Calculated properties

r²SCANh, of the electrons alone, at long wavelengths gives Ti9SiO20 (Cmmm, orthorhombic) a refraction index of 2.465 and an optical birefringence of 0.199.
HSE06, on the structure from r²SCAN+U, of the electrons alone, at long wavelengths predicts that Be18Al3CrO24 (P-31m) has a refraction index of 1.746 and an optical birefringence of 0.029.
HSE06, on the structure from r²SCAN, of the electrons alone, at long wavelengths predicts that Mo5W7Gd8O48 (P1, triclinic) has a refraction index of 1.596 and an optical birefringence of 0.002.
r²SCAN, of the electrons alone, at long wavelengths gives Pb3Bi2Te6 (P3112) a refraction index of 5.149 and an optical birefringence of 0.198.
r²SCANh, of the electrons alone, at long wavelengths gives GaGe2Si2As (P2_12_12_1, orthorhombic) a refraction index of 3.385 and an optical birefringence of 0.059.
r²SCANh, of the electrons alone, at long wavelengths predicts that LuCsGeO4 (Pna2_1, orthorhombic) has a refraction index of 1.626 and an optical birefringence of 0.012.
r²SCAN, of the electrons alone, at long wavelengths predicts that Bi13O20 (P23, cubic) has a refraction index of 2.436 and an optical birefringence of 0.000.
r²SCAN, of the electrons alone, at long wavelengths gives Tc2Mo4SnSe8 (P-1, triclinic) a refraction index of 4.269 and an optical birefringence of 0.149.
r²SCANh, of the electrons alone, at long wavelengths gives Hf4Rb3CsGe3O16 (P1, triclinic) a refraction index of 1.582 and an optical birefringence of 0.011.
r²SCANh, of the electrons alone, at long wavelengths gives scandium orthotantalate (I4_1/a, tetragonal) a refraction index of 2.138 and an optical birefringence of 0.115.
PBEsol, of the electrons alone, at long wavelengths gives PaInPb2S6 (P2_1/c, monoclinic) a refraction index of 3.224 and an optical birefringence of 0.098.
PBE0, of the electrons alone, at long wavelengths gives Ti8Ga8Ac8Sr7BaO48 (F-43m, cubic) a refraction index of 2.120 and an optical birefringence of 0.000.
HSE06, on the structure from r²SCAN, of the electrons alone, at long wavelengths gives Ti2MnO5 (C2/c, monoclinic) a refraction index of 2.338 and an optical birefringence of 0.118.
HSE06, on the structure from r²SCAN+U, of the electrons alone, at long wavelengths gives GaFeBi2O6 (Pc, monoclinic) a refraction index of 2.396 and an optical birefringence of 0.098.
HSE06, on the structure from r²SCAN+U, of the electrons alone, at long wavelengths predicts that Na6SrCaFe4P6O24 (R-3, rhombohedral) has a refraction index of 1.642 and an optical birefringence of 0.006.
PBE0, of the electrons alone, at long wavelengths gives Ti2ZrCa3Si3O15 (C2/c, monoclinic) a refraction index of 1.887 and an optical birefringence of 0.134.